{"formula": "trigonal N5NbTa2V2", "sg": "No. 156", "case": "neutral Nb antisite on the Ta site (Nb_Ta) (site 2 of 2), 40-atom simulation cell, with respect to the elemental phases", "xc": "DFT (LDA)", "remark": "doubtful: it includes the strain energy of another functional's geometry", "E_f [eV]": 0.09}
{"formula": "rhombohedral AuBa2Si", "sg": "No. 160", "case": "neutral Au-site vacancy (VAu), 28-atom simulation cell, with respect to the elemental phases", "xc": "DFT-PBEsol", "E_f [eV]": 1.88}
{"formula": "orthorhombic ordered Ga0.375Al0.625P", "sg": "No. 38", "case": "neutral H interstitial defect (H_i), 32-atom simulation cell, with respect to the elemental phases", "xc": "DFT-r2SCAN", "E_f [eV]": 2.02}
{"formula": "V5Ru6Si", "sg": "Cmmm", "case": "neutral V vacancy (next to 8 Ru), 36-atom cell, from the pure elements", "xc": "DFT-HSE06", "remark": "doubtful: it includes the strain energy of another functional's geometry", "E_f [eV]": 1.37}
{"formula": "tetragonal AlCNb", "sg": "No. 129", "case": "neutral C-site vacancy (VC), 48-atom simulation cell, with respect to the elemental phases", "xc": "r2SCAN+D3(BJ)-ATM", "remark": "doubtful", "E_f [eV]": 0.17}
{"formula": "tetragonal NiTi2W", "sg": "No. 123", "case": "neutral W-site vacancy (VW), 32-atom simulation cell, with respect to the elemental phases", "xc": "DFT-r2SCAN", "E_f [eV]": 2.00}
{"formula": "tetragonal Ga2IrRuSr", "sg": "No. 119", "case": "neutral Ru antisite on the Ir site (RuIr), 25-atom simulation cell, with respect to the elemental phases", "xc": "r2SCAN+SOC", "remark": "doubtful: it includes the strain energy of another functional's geometry", "E_f [eV]": 1.07}
{"formula": "trigonal AuSn2Zr6", "sg": "No. 157", "case": "neutral Au antisite on the Sn site (AuSn), 27-atom simulation cell, with respect to the elemental phases", "xc": "rev-vdW-DF2", "remark": "doubtful: it includes the strain energy of another functional's geometry", "E_f [eV]": 0.57}
{"formula": "Hf2IrAl3", "sg": "R-3m", "case": "neutral Hf-on-Al antisite, 24-atom cell, from the pure elements", "xc": "OFR2", "E_f [eV]": 1.38}
{"formula": "trigonal Al2Se3", "sg": "No. 156", "case": "neutral interstitial Al (Al_i), 45-atom host supercell, Se-rich regime", "xc": "rVV10", "E_f [eV]": 3.88}
{"formula": "orthorhombic CdGeLi2S4", "sg": "No. 31", "case": "neutral Li antisite on the Ge site (LiGe), 32-atom simulation cell, with respect to the elemental phases", "xc": "DFT (LDA)", "remark": "doubtful: it includes the strain energy of another functional's geometry", "E_f [eV]": 2.84}
{"formula": "trigonal ordered Ga0.5Al0.5Se0.5S0.5", "sg": "No. 156", "case": "neutral S antisite on the Se site (SSe), 36-atom simulation cell, with respect to the elemental phases", "xc": "HSE06+D3(BJ)", "remark": "doubtful: it includes the strain energy of another functional's geometry", "E_f [eV]": -0.36}
{"formula": "trigonal MoS2Te2Zr", "sg": "No. 156", "case": "neutral Zr-site vacancy (VZr), 24-atom simulation cell, with respect to the elemental phases", "xc": "rVV10", "E_f [eV]": 3.25}
{"formula": "monoclinic ordered Mg0.5Cd0.5Se0.25Te0.75", "sg": "No. 5", "case": "neutral Te-site vacancy (VTe) (site 1 of 3), 32-atom simulation cell, with respect to the elemental phases", "xc": "DFT-HSE06", "remark": "doubtful: it includes the strain energy of another functional's geometry", "E_f [eV]": 3.26}
{"formula": "tetragonal Au2BaO2", "sg": "No. 141", "case": "neutral O-site vacancy (VO), 30-atom simulation cell, with respect to the elemental phases", "xc": "r2SCAN+D3(BJ)-ATM", "E_f [eV]": 2.15}
{"formula": "monoclinic PtS6Sn3Te2", "sg": "No. 8", "case": "neutral Te-site vacancy (VTe) (next to 1 Pt and 2 Sn), 24-atom simulation cell, with respect to the elemental phases", "xc": "BEEF-vdW", "E_f [eV]": 0.70}